Simulation summary

PBE0-D3(BJ)/SMD//B3LYP-D4 gives HCl-mediated Si–N bond cleavage in the SiF3-N(SiH3)2 cluster model of SiN_x in water (3 additional explicit water molecules, 1 M preassociated etchant, associative pathway) (remark: this method missed its lab check) a Gibbs free energy of the reactant complex relative to the separated reactants at 25 °C of 31.1 kJ mol⁻¹, a Gibbs free energy change at 25 °C from the separated reactants to transition state 1 (Si-O bond-forming step) of 52.5 kJ mol⁻¹, a ΔG of the first intermediate (adduct) vs. separated reactants at 25 °C of 42.8 kJ mol⁻¹, a ΔG(separated reactants → TS2) at 25 °C (H transfer) of 49.5 kJ mol⁻¹, a ΔG of the second intermediate vs. separated reactants (adduct, 25 °C) of 44.8 kJ mol⁻¹ and a G(TS3, H transfer) − G(isolated reactants) at 25 °C of 53.5 kJ mol⁻¹.

ωB97M-V/C-PCM//B3LYP-D4 gives HF2⁻ attack on cluster-modeled low-k organosilicate (Si(CH3)2(OH)-OSi(OH)3) in water with Si-O bond rupture (adduct-free direct pathway, 1 M etchant, 3 added explicit waters) (remark: this method missed its lab check) a Gibbs free energy of the reactant complex relative to the separated reactants at 25 °C of -2.7 kJ mol⁻¹, a ΔG(separated reactants → TS, 25 °C) for concerted Si–F formation, Si–O cleavage and H transfer of 82.8 kJ mol⁻¹ and a Gibbs free energy of the product complex relative to the separated reactants at 25 °C of 7.3 kJ mol⁻¹.

r²SCAN-D4/SMD//B3LYP-D4 gives HF-induced rupture of the Zn–O bond of Zn(OH)(H2O)2–OZn(OH)(H2O)2 in aqueous medium (cluster representing an oxide of In, Ga, Zn or Sn, like IGZO or ITO) (explicit solvation by 3 further H2O, 1 mol dm⁻³ etchant, mechanism in which the metal first coordinates the new ligand) (remark: this method missed its lab check; includes the metal's uptake of water; the metal may hold too few waters; forms with a further bridge, which can be much lower, were left out) a Gibbs free energy of the reactant complex relative to the separated reactants at 25 °C of -35.9 kJ mol⁻¹, a Gibbs free energy change at 25 °C from the separated reactants to transition state 1 (Zn-F bond-forming step) of -26.7 kJ mol⁻¹, a ΔG(separated reactants → intermediate) at 25 °C, with the bond still intact and a new ligand other than water on the metal of -37.9 kJ mol⁻¹, a Gibbs energy of the Zn–O cleavage transition state (TS2) at 25 °C measured from the reactants at infinite separation of -7.6 kJ mol⁻¹ and a Gibbs free energy of the product complex relative to the separated reactants at 25 °C of -30.4 kJ mol⁻¹.

r²SCAN-D4/SMD//B3LYP-D4 predicts that the aqueous Si(GeH3)3-GeH3 + F⁻ reaction (Si–Ge cleavage, SiGe cluster model) (3 additional explicit H₂O, etchant at 1 mol L⁻¹, associative reaction path) (remark: this method missed its lab check) has a Gibbs free energy of the reactant complex relative to the separated reactants at 25 °C of 30.7 kJ mol⁻¹, a Gibbs free energy change at 25 °C from the separated reactants to transition state 1 (Si-F bond-forming step) of 70.8 kJ mol⁻¹, a ΔG of the first intermediate (adduct) vs. separated reactants at 25 °C of 62.6 kJ mol⁻¹, a ΔG of the second intermediate vs. separated reactants (bond broken, new group bound to the center, 25 °C) of 89.9 kJ mol⁻¹, a G_rel of TS3 (Si–O formation + H transfer, 25 °C, zero at isolated reactants) of 102.4 kJ mol⁻¹ and a Gibbs free energy of the product complex relative to the separated reactants at 25 °C of 10.0 kJ mol⁻¹.

PBE0-D3(BJ)/SMD//B3LYP-D4 gives HCl-induced rupture of the Zn–O bond of Zn(OH)(H2O)2–OZn(OH)(H2O)2 in aqueous medium (cluster representing an oxide of In, Ga, Zn or Sn, like IGZO or ITO) (microsolvated by 3 additional H2O, c(preassociated etchant) = 1 mol/L, entering ligand first adds to the metal center) (remark: this method missed its lab check; includes the metal's uptake of water; the metal may hold too few waters; forms with a further bridge, which can be much lower, were left out) a Gibbs free energy of the reactant complex relative to the separated reactants at 25 °C of -69.0 kJ mol⁻¹, a free energy of activation for step 1 (Zn-O bond rupture with Zn-Cl bond formation) relative to the separate reactants at 25 °C of -54.3 kJ mol⁻¹, a ΔG(separated reactants → intermediate) at 25 °C, with the bond still intact and a new ligand other than water on the metal of -94.0 kJ mol⁻¹, a Gibbs energy of the second transition state relative to the separated reactants (Zn-O forms and Zn-O breaks, 25 °C) of -47.3 kJ/mol and a Gibbs free energy of the product complex relative to the separated reactants at 25 °C of -78.4 kJ mol⁻¹.

LC-ωPBE-D3(BJ)/SMD//B3LYP-D4 predicts that the Ge-Sn bond-breaking step in wet etching of GeSn (modeled by the GeH3-SnH3 cluster) by liquid water (neat H₂O, direct path not via an adduct, 3 added explicit H₂O) (remark: this method missed its lab check) has a Gibbs free energy of the reactant complex relative to the separated reactants at 25 °C of 19.9 kJ mol⁻¹, a free energy at 25 °C of the bond-cleaved intermediate with a new group on the centre, relative to the isolated reactants of 150.1 kJ mol⁻¹, a ΔG(separated reactants → TS2) at 25 °C (H transfer) of 146.7 kJ mol⁻¹ and a Gibbs free energy of the product complex relative to the separated reactants at 25 °C of 47.3 kJ mol⁻¹.

ωB97M-V/C-PCM//B3LYP-D4 predicts that Ga-P bond breaking by acid hydrolysis (H3O⁺, aqueous) in the Ga(OH)2(H2O)-PH2 cluster model of GaP (with 4 extra water molecules treated explicitly, 1 mol L⁻¹ etchant, via hydrolysis) (remark: this method missed its lab check; includes the metal's uptake of water; the metal may hold too few waters) has a Gibbs free energy of the reactant complex relative to the separated reactants at 25 °C of -30.7 kJ mol⁻¹, a free energy of activation for step 1 (hydrogen transfer) relative to the separate reactants at 25 °C of 37.0 kJ mol⁻¹, a G_INT − ΣG(isolated reactants) at 25 °C for the intact-bond intermediate with nothing new on the metal apart from water of -1.1 kJ mol⁻¹ and a Gibbs free energy of the product complex relative to the separated reactants at 25 °C of -25.1 kJ mol⁻¹.

LC-ωPBE-D3(BJ)/SMD//B3LYP-D4 gives Si–H bond scission by OH⁻(aq) in the Si(OSiH3)3–H cluster representing the native oxide of Si (3 additional explicit H₂O, etchant at 1 mol L⁻¹, associative reaction path) (remark: this method missed its lab check) a Gibbs free energy of the reactant complex relative to the separated reactants at 25 °C of 41.6 kJ mol⁻¹, a first transition-state free energy with respect to infinitely separated reactants (silicon–oxygen bond formation and hydrogen transfer, 25 °C) of 48.2 kJ mol⁻¹, a ΔG of the first intermediate (adduct) vs. separated reactants at 25 °C of 8.9 kJ mol⁻¹, a Gibbs energy of the Si–H cleavage transition state (TS2) at 25 °C measured from the reactants at infinite separation of 51.9 kJ mol⁻¹, a ΔG of the second intermediate vs. separated reactants (bond broken, new group bound to the center, 25 °C) of 30.1 kJ mol⁻¹ and a free energy of the third transition state (2 hydrogen transfers) relative to the isolated reactants at 25 °C of 34.8 kJ mol⁻¹.

r²SCAN-D4/SMD//B3LYP-D4 predicts that the aqueous cleavage of the Si-As bond of Si(OH)3-AsH2 (a cluster model of arsenic-doped silicon) by HF2⁻ (3 additional explicit H₂O, etchant at 1 mol L⁻¹, associative reaction path) (remark: this method missed its lab check) has a Gibbs free energy of the reactant complex relative to the separated reactants at 25 °C of -0.7 kJ mol⁻¹, a Gibbs free energy change at 25 °C from the separated reactants to transition state 1 (Si-F bond-forming step) of 59.3 kJ mol⁻¹, a ΔG of the first intermediate (adduct) vs. separated reactants at 25 °C of 27.5 kJ mol⁻¹, a ΔG of the second intermediate vs. separated reactants (bond broken, new group bound to the center, 25 °C) of -1.7 kJ mol⁻¹ and a Gibbs free energy of the product complex relative to the separated reactants at 25 °C of -88.0 kJ mol⁻¹.

r²SCAN-D4/SMD//B3LYP-D4 gives Si–O bond cleavage in Si(OH)3-OSi(OH)3 (SiO2 cluster model) by HF with acetic acid in aqueous solution (3 additional explicit water molecules, 1 M preassociated etchant, associative pathway) (remark: this method missed its lab check) a Gibbs free energy of the reactant complex relative to the separated reactants at 25 °C of -0.7 kJ mol⁻¹, a Gibbs free energy change at 25 °C from the separated reactants to transition state 1 (Si-F bond-forming step) of 38.4 kJ mol⁻¹, a ΔG of the first intermediate (adduct) vs. separated reactants at 25 °C of 17.2 kJ mol⁻¹, a ΔG(separated reactants → TS2) at 25 °C (H transfer) of 23.9 kJ mol⁻¹, a ΔG of the second intermediate vs. separated reactants (adduct, 25 °C) of 24.5 kJ mol⁻¹ and a relative Gibbs energy of TS3 (Si-O scission, 25 °C, separated reactants = 0) of 35.2 kJ mol⁻¹.

ωB97M-V/SMD//B3LYP-D4 gives Si–O bond cleavage in Si(OH)F2-OSiH3 (a cluster model of SiO2) by HF2⁻ in aqueous solution (6 additional explicit H₂O, etchant at 1 mol L⁻¹, associative reaction path) (remark: this method missed its lab check) a Gibbs free energy of the reactant complex relative to the separated reactants at 25 °C of 12.5 kJ mol⁻¹, a Gibbs free energy change at 25 °C from the separated reactants to transition state 1 (Si-F bond-forming step) of 24.1 kJ mol⁻¹, a ΔG of the first intermediate (adduct) vs. separated reactants at 25 °C of 0.7 kJ mol⁻¹, a relative Gibbs energy of TS2 (Si-F formation and H transfer, 25 °C, separated reactants = 0) of 29.2 kJ mol⁻¹, a ΔG of the second intermediate vs. separated reactants (adduct, 25 °C) of -1.9 kJ mol⁻¹ and a Gibbs free energy of the third intermediate (adduct) relative to the separated reactants at 25 °C of -5.0 kJ mol⁻¹.

r²SCAN-D4/SMD//B3LYP-D4 predicts that HF2⁻-mediated Sn–O bond breaking with NH4⁺ participation in the SnO2 model compound Sn(OH)3-OSn(OH)3 in water (microsolvated by 3 additional H2O, c(preassociated etchant) = 1 mol/L, entering ligand first adds to the metal center) (remark: this method missed its lab check; includes the metal's uptake of water; the metal may hold too few waters; forms with a further bridge, which can be much lower, were left out) has a Gibbs free energy of the reactant complex relative to the separated reactants at 25 °C of -66.9 kJ mol⁻¹, a first transition-state free energy with respect to infinitely separated reactants (tin–fluorine bond formation and hydrogen transfer, 25 °C) of -44.6 kJ mol⁻¹, a G_rel of the 1st intermediate (intact bond, new metal-bound group other than H2O, T = 25 °C, referenced to separated reactants) of -113.0 kJ mol⁻¹, a Gibbs free energy change from the free reactants to the second transition state (formation of the Sn–F bond and 2 hydrogen transfers) at 25 °C of -68.1 kJ mol⁻¹, a ΔG of the second intermediate vs. separated reactants (bond intact, new ligand other than H2O on the metal, 25 °C) of -136.0 kJ mol⁻¹ and a relative Gibbs energy of TS3 (Sn-O scission, 25 °C, separated reactants = 0) of -86.1 kJ mol⁻¹.